Simulation summary

* Ti2Fe3Ge2 [R3m], neutral Ge_i defect, 28-site supercell, all Δμ = 0 relative to the elemental phases: SevenNet-0 (machine-learned potential) E_f 1.3 eV
* Ta6NbVC4 [P3m1], neutral V-on-Nb antisite, 48-atom cell, from the pure elements: HSE06 (remark: doubtful: it includes the strain energy of another functional's geometry) E_f 0.4 eV
* Ta2Pt9Al [P4/mmm], neutral C_i defect, 24-site supercell, all Δμ = 0 relative to the elemental phases: r2SCAN E_f 2.4 eV
* TiW2Mn [F-43m], Mo substituting for Mn, 1 in 8: r2SCAN average DOS within approximately ±0.4 eV of the Fermi level 0.670 states/eV per atom
* Yb3Pd4 [R-3], neutral Yb-on-Pd antisite (site 1 of 3), 28-atom cell: PBEsol (remark: doubtful) average DOS within approximately ±0.4 eV of the Fermi level 6.923 states/eV per atom
* Ba2Pt3AgSn4 [P-4m2], Cd_Sn defect (site 1 of 3), on 1 of 16 sublattice sites: r2SCAN+SOC average DOS within approximately ±0.4 eV of the Fermi level 0.496 states/eV per atom
* Fe3Co2Pt3Ni4 [Pm], neutral Co vacancy (next to 4 Fe, 2 Ni and 6 Pt), 24-atom cell: r2SCAN average DOS within approximately ±0.4 eV of the Fermi level 0.589 states/eV per atom, spin polarization near EF -43.55 %, net spin magnetisation per cell 32.35 μB, max. atomic spin moment ms 3.247 μB
* GeP [R-3m], two-dimensional (2D) nanosheet, 2 monolayers: optB86b-vdW valence band maximum below the vacuum level 5.3 eV
* L10 NbIr, (101) slab, 9.1 Å thick film: HSE06 (remark: doubtful: the cells may differ in a second way, such as a distortion that only some of them made, so their differences needn't come from the stated change) average DOS within approximately ±0.2 eV of the Fermi level 0.659 states/eV per atom
* arsenopyrite-type RhSb2: optPBE-vdW (remark: doubtful: it includes the strain energy of another functional's geometry) formation energy -0.4 eV per atom
* Hf3S5Te [P3m1], I_S defect (site 3 of 5), on 1 of 20 sublattice sites: GAM (remark: doubtful: it includes the strain energy of another functional's geometry) substitutional energy 1.1 eV
* InGa3N2As2 [R3m], Si_N defect (next to 3 Ga and 1 In), on 1 of 8 sublattice sites: HSE06 calculated electronic gap between occupied and empty levels 0.000 eV